Simulation summary

[GGA-PBEsol] Sc3Au2Ga (P4/mmm): bulk modulus = 105 GPa